Calculated properties

Q: What does rev-vdW-DF2 give for a bilayer of GaSe-type In2SeTe (Te-In-In-Se from the bottom) on GaSe-type In2SeTe (Se-In-In-Te from the bottom) midway between AbbA BaaB and AbbA CbbC stacking (sites lettered from the bottom, anions in capitals) (remark: not checked against measurements; sensitive to the choice of valence shells)?
A: The energy relative to AbbA BaaB stacking is 22.93 meV per unit cell and the interlayer spacing between the facing atomic planes is 3.442 Å.

Q: What does HSE06-D3(BJ) on r2SCAN+rVV10 geometries give for a bilayer of GaSe-type GaInS2 (S-Ga-In-S from the bottom) on GaSe-type GaInS2 (S-In-Ga-S from the bottom) in AbbA AccA stacking (sites lettered from the bottom, anions in capitals) (remark: not checked against measurements; sensitive to the layer spacing, which this method didn't relax)?
A: The energy relative to AbbA BaaB stacking is 101.95 meV per unit cell.